[r2SCAN+rVV10] CuZnGaSe3 in C2221: heat of formation = -0.65 eV/atom
[r2SCAN+rVV10] Sr2GeSe4 in Ama2: heat of formation = -1.51 eV/atom